DFT results

BeSiN2 (space group P41212), F interstitial / r2SCAN, against HSE06's band edges / donor level below the CBM 5.55 eV / depth ΔE of the deepest defect level from the closer of Ec and Ev 1.75 eV / acceptor ionization energy ΔEA from the valence band edge 1.75 eV
IrP3O9 (space group P-6c2), interstitial H / r2SCAN+rVV10, against HSE06's band edges / donor level below the CBM 2.58 eV / acceptor ionization energy ΔEA from the valence band edge 1.62 eV / depth ΔE of the deepest defect level from the closer of Ec and Ev 1.62 eV / ΔE_form(H_i, q = +1) at the VBM 0.11 eV
In2CaP2 (space group R-3m), H interstitial / r2SCAN, against HSE06's band edges / donor level below the CBM 0.66 eV / acceptor ionization energy ΔEA from the valence band edge 0.42 eV / depth ΔE of the deepest defect level from the closer of Ec and Ev 0.42 eV / ΔE_form(H_i, q = +1) at the VBM 1.43 eV
luzonite Cu3AsS4, Ni-on-Cu substitution / r2SCAN, against HSE06's band edges / donor level below the CBM 0.22 eV / depth ΔE of the deepest defect level from the closer of Ec and Ev 0.22 eV / classical capture barrier 0.54 eV / peak position of the acceptor luminescence band 0.42 eV
RhP2O6 (space group C2/c), H interstitial / r2SCAN, against HSE06's band edges / donor level below the CBM 1.35 eV / acceptor ionization energy ΔEA from the valence band edge 2.56 eV / depth ΔE of the deepest defect level from the closer of Ec and Ev 1.35 eV / E_f(H_i⁺) at the VBM referenced to H2(g) -0.07 eV
Rb2Cu2TeS (space group Pmmn), Ni on Cu's site / r2SCAN, against HSE06's band edges / donor level below the CBM 2.13 eV / acceptor ionization energy ΔEA from the valence band edge 1.86 eV / depth ΔE of the deepest defect level from the closer of Ec and Ev 0.68 eV / peak position of the acceptor luminescence band 1.53 eV / classical capture barrier 1.76 eV
chalcopyrite ZnSiAs2 (space group I-42d), interstitial H / r2SCAN, against HSE06's band edges / donor level below the CBM 0.98 eV / acceptor ionization energy ΔEA from the valence band edge 0.78 eV / depth ΔE of the deepest defect level from the closer of Ec and Ev 0.78 eV / ΔE_form(H_i, q = +1) at the VBM 1.15 eV
chalcopyrite ZnSiP2, H interstitial / r2SCAN, against HSE06's band edges / donor level below the CBM 0.63 eV / acceptor ionization energy ΔEA from the valence band edge 1.36 eV / depth ΔE of the deepest defect level from the closer of Ec and Ev 0.63 eV / ΔE_form(H_i, q = +1) at the VBM 0.74 eV
Al2Si2O7 (space group Aea2), F-on-O substitution / r2SCAN, against HSE06's band edges / donor level below the CBM 1.46 eV / depth of the deepest fluorine defect level 1.46 eV
Sc2WO6 (space group Pbcn), interstitial F / r2SCAN, against HSE06's band edges / donor level below the CBM 2.48 eV / acceptor ionization energy ΔEA from the valence band edge 1.90 eV / depth ΔE of the deepest defect level from the closer of Ec and Ev 1.90 eV
NdAlO3 (space group Imma), interstitial K / r2SCAN, against HSE06's band edges (remark: 4f levels left out) / donor level below the CBM 0.81 eV / depth ΔE of the deepest defect level from the closer of Ec and Ev 0.81 eV
SiSe2 (space group I-42d), As-on-Se substitution / r2SCAN, against HSE06's band edges / donor level below the CBM 2.50 eV / acceptor ionization energy ΔEA from the valence band edge 2.17 eV / depth ΔE of the deepest defect level from the closer of Ec and Ev 1.10 eV / peak position of the acceptor luminescence band 1.78 eV / classical capture barrier 1.99 eV
Cu2GeI4 (space group P-3m1), H interstitial / r2SCAN+rVV10, against HSE06's band edges / donor level below the CBM 1.67 eV / acceptor ionization energy ΔEA from the valence band edge 0.89 eV / depth ΔE of the deepest defect level from the closer of Ec and Ev 0.89 eV / ΔE_form(H_i, q = +1) at the VBM 1.07 eV
calcium-ferrite-type Ga2CaO4, F interstitial / r2SCAN, against HSE06's band edges / donor level below the CBM 2.60 eV / acceptor ionization energy ΔEA from the valence band edge 2.48 eV / depth ΔE of the deepest defect level from the closer of Ec and Ev 2.48 eV
Ba2MgH6 (space group P-3m1), Cs on Ba's site / r2SCAN+rVV10, against HSE06's band edges / donor level below the CBM 2.20 eV / acceptor ionization energy ΔEA from the valence band edge 1.69 eV / depth ΔE of the deepest defect level from the closer of Ec and Ev 1.69 eV
InI (space group Cmcm), H interstitial / r2SCAN, against HSE06's band edges (remark: relaxed again to a volume 10% larger than its try's) / donor level below the CBM 0.70 eV / acceptor ionization energy ΔEA from the valence band edge 1.06 eV / depth ΔE of the deepest defect level from the closer of Ec and Ev 0.70 eV / ΔE_form(H_i, q = +1) at the VBM 0.79 eV
Zn2Cu2Ge3I12 (space group P-1), Ga-on-Ge substitution / r2SCAN+rVV10, against HSE06's band edges / donor level below the CBM 1.67 eV / acceptor ionization energy ΔEA from the valence band edge 1.03 eV / depth ΔE of the deepest defect level from the closer of Ec and Ev 1.03 eV
Be5Cd2Te7 (space group I-4m2), H interstitial / r2SCAN+rVV10, against HSE06's band edges / donor level below the CBM 1.72 eV / acceptor ionization energy ΔEA from the valence band edge 0.60 eV / depth ΔE of the deepest defect level from the closer of Ec and Ev 0.60 eV / ΔE_form(H_i, q = +1) at the VBM 1.44 eV
BeCdTe2 (space group Pna21), H interstitial / r2SCAN, against HSE06's band edges / donor level below the CBM 1.73 eV / acceptor ionization energy ΔEA from the valence band edge 0.95 eV / depth ΔE of the deepest defect level from the closer of Ec and Ev 0.95 eV / ΔE_form(H_i, q = +1) at the VBM 1.17 eV
calcite-type AlBO3 (space group R-3c), F-on-O substitution / r2SCAN, against HSE06's band edges / donor level below the CBM 1.54 eV / acceptor ionization energy ΔEA from the valence band edge 6.85 eV / depth of the deepest fluorine defect level 1.54 eV
WAgS2I (space group P2/c), H interstitial / r2SCAN+rVV10, against HSE06's band edges / donor level below the CBM 1.08 eV / acceptor ionization energy ΔEA from the valence band edge 0.64 eV / depth ΔE of the deepest defect level from the closer of Ec and Ev 0.64 eV / ΔE_form(H_i, q = +1) at the VBM 1.44 eV
Mg4BiSe2I (space group I-4), Li-on-Mg substitution / r2SCAN, against HSE06's band edges / donor level below the CBM 1.85 eV / acceptor ionization energy ΔEA from the valence band edge 0.95 eV / depth ΔE of the deepest defect level from the closer of Ec and Ev 0.95 eV / peak position of the acceptor luminescence band 0.43 eV / classical capture barrier 0.08 eV
AlBeMgCuS4 (space group Pc), Ni-on-Cu substitution / r2SCAN, against HSE06's band edges / donor level below the CBM 2.85 eV / depth ΔE of the deepest defect level from the closer of Ec and Ev 1.23 eV / acceptor ionization energy ΔEA from the valence band edge 2.80 eV / classical capture barrier 1.98 eV / peak position of the acceptor luminescence band 2.19 eV
Mg3Cu6As4S12 (space group R3), Ni-on-Cu substitution / r2SCAN, against HSE06's band edges / donor level below the CBM 1.24 eV / acceptor ionization energy ΔEA from the valence band edge 1.56 eV / depth ΔE of the deepest defect level from the closer of Ec and Ev 0.57 eV / peak position of the acceptor luminescence band 1.14 eV / classical capture barrier 2.98 eV